Calculated properties

Formula; Space group; System; Method; Remark; Result
cubic Li2AgCd(100); F-43m, no. 216; 11.4-Å-thick slab; PBE+D3; doubtful; electronic density of states near the Fermi level (within about 0.2 eV) 0.394 states/eV per atom
rhombohedral MgCuO3(0001); R-3, no. 148; 9.1-Å-thick slab; DFT-r2SCAN; -; largest local magnetic moment (spin contribution) 0.903 μ_B
hexagonal Al4AsPS3; P-6m2, no. 187; -; r2SCAN+D3(BJ); -; electronic density of states near the Fermi level (within about 0.4 eV) 0.129 states/eV per atom
RbAuI2Br; P-1; -; DFT-PBEsol; -; "polycrystalline transverse sound velocity 0.895 km/s; θ_D from elastic constants 89.92 K"
zincblende MgSe(110); -; 12.6-Å-thick slab; rSCAN; -; surface energy σ 0.53 J m-2
stishovite (SiO2); P42/mnm; (110) surface, 11.9 Å film; DFT-PBEsol; -; "mean NN distance 1.739 Å; distance between the top and bottom atomic planes of the slab 11.39 Å; closest atom–atom distance 1.681 Å"
CrAu4; I4/m; (110) surface, 9.3 Å film; DFT-r2SCAN; -; work function 5.06 eV
triclinic Bi3SbSeTe5; P1, no. 1; neutral Bi vacancy defect (site 2 of 3), cell size N_atoms = 30; r2SCAN+D3(BJ); -; "calculated widest gap in the density of states around E_F 0.491 eV; calculated HOMO-LUMO energy gap ΔE_HL 0.000 eV"
FeSi-type RuSi; P213; Ga substituting for Si, 1 in 16; WC; doubtful: it includes the strain energy of another functional's geometry; substitution energy 0.84 eV
Hf4AuZn; C2/m; -; DFT-r2SCAN; doubtful: it includes the strain energy of another functional's geometry; ΔE_f -0.34 eV atom⁻¹
In2TeSe; -; sheet; DFT-r2SCAN; doubtful; ionisation energy 5.84 eV
HgTe; -; film with its surfaces parallel to the (110) planes, around 7 angstroms thick, outermost tellurium swapped out for sulfur; DFT-PBE; -; EA 5.21 eV
orthorhombic PbSn3O4; Amm2, no. 38; 2D sheet, 1 ML; DFT (LDA); doubtful; EA 2.45 eV
orthorhombic AsN; Cmc21, no. 36; -; HSE06@PBE; -; calculated E_gap 2.14 eV
rock-salt AlAs(001); -; 10.5-Å-thick slab; LDA (VWN); -; electronic density of states near the Fermi level (within about 0.2 eV) 0.399 states/eV per atom
D022 TaPd3; I4/mmm; (100) surface, 7.9 Å film; DFT (LDA); doubtful: it includes the strain energy of another functional's geometry; surface energy σ 2.64 J m-2